When a substitutional Zr impurity at the Al site in cubic AlSb in F-43m, #216 (defect charge of +1) is calculated with r²SCAN, the nearest-neighbor Zr–Sb distance (4 Sb atoms) is 2.81 Å and the Zr–Sb stretching force constant for the 4 nearest Sb neighbors is 6.7 eV/Å².

We ran HSE06 on r²SCAN geometries on wz-CdSe (P6_3mc) with 2.78% Br substitution on the Se sublattice, 4.9×10²⁰ cm⁻³ (non-SOC calculation, ordered array of charge-neutral dopants, undoped r2SCAN+rVV10 cell parameters) (remark: not checked against measurements) and found that its change in VBM energy due to doping, with the host atom cores as reference is -0.037 eV, its retained spectral weight at the valence band maximum (VBM) is 95 %, its atom-projected weight of Br at the valence band edge E_V is 0.3 %, its CBM shift upon doping, with host-core alignment is -0.093 eV, its conduction-band-edge spectral weight after doping is 100 % and its Br contribution to the conduction band minimum is 0.8 %.

When an O-for-N substitution at an N dangling-bond site back-bonded to two Si, near the Si₂N₂O/Si(001) interface (0.4 Å into the a-Si₂N₂O from interface 1) is calculated with HSE06 (remark: one site in one model), the net spin magnetic moment in charge state +2 is 0.00 Bohr magnetons, the shortest interatomic distance from the O atom to a bonded neighbour, Si, charge state +2 is 1.616 Å and the intrinsic atomic orbital (IAO) partial charge of O in charge state +2 is -0.87 e.

When Te-doped BP (F-43m, 3.12% of P sites substituted, 1.3×10²¹ cm⁻³) (non-SOC calculation, ordered array of neutral impurities, host at its undoped r2SCAN lattice constants) is calculated with r²SCAN (remark: not checked against measurements), the change in VBM energy due to doping, with the host atom cores as reference is -0.048 eV, the retained spectral weight at the valence band maximum (VBM) is 99 %, the atom-projected weight of Te at the valence band edge E_V is 2.3 %, the CBM shift upon doping, with host-core alignment is -0.098 eV, the conduction-band-edge spectral weight after doping is 99 % and the Te contribution to the conduction band minimum is 5.4 %.

We ran r²SCAN ΔSCF on r²SCAN+rVV10 geometries on a surface Cu atom (bonded to 8 Cu, and to 2 C of the adsorbate; 0.1 Å above the adsorbate-free surface's top heavy atom; one of 2 alike) beside reacted MgCp2 (split into C5H5Mg (on Cu) and C5H5 (on Cu)) on Cu(100) (clean surface) (coverage 0.99 × 10¹⁴ cm⁻²) (remark: its lab check passed, but had no case like this; other products may be lower) and found that its binding energy of the Cu 2p3/2 photoemission line (zero at the Fermi level, calibrated using one measured line) is 932.66 eV, its Cu 2p3/2 binding energy shift relative to the substrate peak is -0.15 eV, its initial-state component of the Cu 2p3/2 binding energy shift with respect to the substrate line is -0.32 eV and its ΔBE_final(Cu 2p3/2) vs. substrate peak is 0.17 eV.

We ran r²SCAN+rVV10 on a short-circuited Ru(0001)/ZrO₂(111)/Ru(0001) capacitor with a polar Pca2_1 film (6 cation planes thick, hcp Ru strained to fit the film, abrupt single-domain model, polarization counted from cubic fluorite, with 1 O added for each outermost cation at its top interface, polarized toward the top interface, at the interface that the polarization points toward) (remark: not checked against measurements) and found that its number of contacts from film O to electrode Ru, normalized by interface area is 28.4 per nm², its shortest contact distance between film O and electrode Ru atoms is 2.00 Å, its average O(film)–Ru(electrode) bond length is 2.08 Å, its number of contacts from film Zr to electrode Ru, normalized by interface area is 13.1 per nm², its shortest contact distance between film Zr and electrode Ru atoms is 3.36 Å and its average Zr(film)–Ru(electrode) bond length is 3.62 Å.

We ran TASK on V_O with added N near the a-Al₂O₃/a-InGaZnO₄ interface (2.0 Å into the a-Al₂O₃ from interface 1) (remark: one site in one model; shallow levels aren't counted; the defect moves or rebonds away from this site; includes a wider rearrangement of the stack; a more oxidized form may be more stable) and found that its stable charge state at the VBM of amorphous InGaZnO₄ is 5 e.

When a substitutional Se impurity at the N site in wurtzite AlN in P6₃mc, #186 (charge 0, spin 1/2, about Cs symmetry, nucleus: Al with 3 N at 1.88 to 1.89 Å, 1 Se at 2.36 Å and 2 Al at 2.62 to 2.64 Å, with the most spin) is calculated with r²SCAN on HSE06 geometries, the Voronoi spin population of the atom is 0.285 electrons.

We ran LAK on r²SCAN geometries on an In atom (bonded to 5 O; 3.94 Å from the defect) at an O vacancy (charge 0; the missing O was bonded to 4 In; nearest metals In at 1.8 Å, In at 2.0 Å, In at 2.4 Å, In at 2.7 Å and In at 3.9 Å) in amorphous In-Ga-Zn oxide (In:Ga:Zn = 10:1:1) (remark: such values missed their lab check, which had only other elements; a learned potential made the glass) and found that its C_Q(¹¹⁵In) is -134 MHz.

We ran HSE06 on r²SCAN geometries on an O atom (bonded to 4 Zn; 2.95 Å from the defect) at an O vacancy holding one H (charge -1; as H on metal; the missing O was bonded to 2 In and 2 Zn; nearest metals Zn at 1.9 Å, In at 1.9 Å, Zn at 2.1 Å, In at 2.4 Å and Zn at 2.7 Å) in In-Zn-O in the amorphous phase (In:Zn at. ratio 1:3) (remark: such values missed their lab check; a learned potential made the glass; it may ionize in a larger cell; metals trap two of the electrons, and in HSE06 such forms are almost never as stable as charge +1) and found that its ¹⁷O quadrupole coupling constant (C_Q) is 2.76 MHz.

When the reaction Ru(chd)(CO)3* → Ru(CO)3* + chd* on Al-terminated RuAl(100) precovered with 1.9 CH3CH(CH2)CH3 per nm² (1.61 nm² cell, chd: 1,3-cyclohexadiene) is calculated with rev-vdW-DF2 (remark: this method missed its lab check on clean surfaces' barriers; a lower path may have been missed; DFT didn't follow the whole path), the activation barrier relative to the adsorbed reactant is 0.66 eV.

We ran HISS on substitutional nitrogen (N_O) near the interface in an amorphous HfO₂-on-InGa₃Zn₂O₈ stack, both layers amorphous (1.9 Å from interface 1 in a-HfO₂, coordinated by 3 Hf and 1 Zn) (remark: one site in one model; includes a wider rearrangement of the stack; not converged with the cell's size; the same calculation in HSE06 missed its lab check) and found that its thermodynamic charge-state transition energy (+5/+4) measured from the valence band top of amorphous InGa₃Zn₂O₈ is 2.31 eV and its thermodynamic charge-state transition energy (+4/-1) measured from the valence band top of amorphous InGa₃Zn₂O₈ is 3.35 eV.

We ran harmonic transition-state theory on rev-vdW-DF2 on the reaction Pt(CH3)2(cod)* + O* → Pt(cyclo[CH2CH2CHCHCH2CHCHCH])(CH3)2* + OH* on Pt(111) (cod: 1,5-cyclooctadiene) (remark: this method missed its lab check on barriers; an adsorbate's ring lies on the surface, and has nearly left its metal) and found that its log10(k_rev/s⁻¹) at 300 °C, per site at unit coverages is 1.0.

When adsorbed SiFCH₃ on Si-terminated Mo₅Si₃(110) is calculated with rev-vdW-DF2, the closest Si(ads)–Mo(surf) contact is 2.53 Å, the C–H bond length in the adsorbate is 1.10 Å, the C–Si bond length in the adsorbate is 1.88 Å and the Si–F bond length in the adsorbate is 1.64 Å.

When the orthorhombic antipolar polymorph of Hf₀.₅Zr₀.₅O₂ with Pbca symmetry (epitaxially strained to the (011) plane of the polar phase at +2% biaxial strain, in its own lowest-energy orientation, single Hf₁₆Zr₁₆O₆₄ SQS) is calculated with GGA-PBEsol (remark: not checked against measurements), the pseudocubic short-axis length is 5.010 Å, the length of the middle pseudocubic axis is 5.077 Å and the long-axis lattice parameter of the pseudocubic cell is 5.347 Å.

When vacant N site near the boundary between non-crystalline Al₂O₃ and non-crystalline Si₃N₄ (1.2 Å inside amorphous Si₃N₄ from interface 2, site with 3 bonds to Si, E_F set at E_V of amorphous Si₃N₄, exchange with N₂ molecules) is calculated with HISS (remark: one site in one model; not checked against measurements), the formation energy of the defect with charge q = -1 is 8.01 eV.